crystal; symmetry; case; theory; remark; result
NiMgSb; Pnma; -; a learned potential, which relaxed it where DFT didn't; -; "volume, as a learned potential alone relaxes it 18.18 Å³ per atom; formation energy, as a learned potential alone relaxes it -0.428 eV per atom; energy above rivals, as a learned potential alone relaxes it 33 meV per atom"
rucklidgeite (Bi2PbTe4); -; -; rev-vdW-DF2; -; magnetic moment 0.00 μB per atom
defect chalcopyrite zinc thiogallate; -; -; r2SCAN+rVV10; -; formation energy -0.89 eV per atom
PdCaSr3; Pm-3m; -; r2SCAN; -; "share of sunlight that a flat surface absorbs 34 %; plasmonic quality −ε1/ε2 at 633 nm 1.93; reflectance at 633 nm 75 %; transmittance of daylight through a film 10 nm thick 65 %; contrast of the reflectance between polarisations at 633 nm 0 points; mean ε2 of the transitions between bands from 800 to 2500 nm 31.0"
ReKO3; Pm-3m; -; r2SCAN; -; "density 7.71 g/cm³; energy above competing phases 31 meV/atom; cohesive energy 5.27 eV/atom; states at Fermi level 0.32 per eV per atom"
Sr4Sb2O; I4mm; -; r2SCAN+rVV10; without LO-TO splitting; highest zone-center phonon 307 cm⁻¹
GaNi; P6/mmm; pair: Ga Ni; a learned potential; -; "cost of the cheapest exchange of two atoms by a learned potential 1.91 eV; height of the lowest other order in a small cell by a learned potential 225 meV per atom"
GaGeP; Pmn21; gap: HSE06, wavelength: 589, thickness: 500; r2SCAN; -; calculated Kane energy of the transition across the least direct gap 0.00 eV
TaTiS4; P2/m; -; r2SCAN; -; magnetic moment 0.00 μB per atom
calcium thorium phosphate (CaTh(PO4)2); Pc; temperature: 300; Boltzmann equation in PET-OMat, on a structure that the potential relaxed and DFT didn't; -; "share of the lattice thermal conductivity that is tunnelling between modes at 300 K by the Boltzmann equation in a learned potential 22 %; share of the heat-carrying phonons' scattering that is by four-phonon collisions at 300 K by the Boltzmann equation in a learned potential 7 %; free path beyond which half of the heat is carried at 300 K by the Boltzmann equation in a learned potential 10.9 nm; lattice thermal conductivity along a at 300 K by the Boltzmann equation in a learned potential 1.55 W/(m K); lattice thermal conductivity along b at 300 K by the Boltzmann equation in a learned potential 1.74 W/(m K); lattice thermal conductivity along c at 300 K by the Boltzmann equation in a learned potential 2.18 W/(m K)"
ordered CsSnBr0.5Cl2.5; P21/c; gap: HSE06, wavelength: 589, thickness: 500; r2SCAN+rVV10 with independent particles and HSE06's gap, at long wavelengths; -; "long-wave refractive index by independent particles 1.93; long-wave birefringence by independent particles 0.194"
ZnCuBa2; R3m; -; r2SCAN; -; "density 4.41 g/cm³; energy above competing phases 6 meV/atom; cohesive energy 2.48 eV/atom; states at Fermi level 0.91 per eV per atom"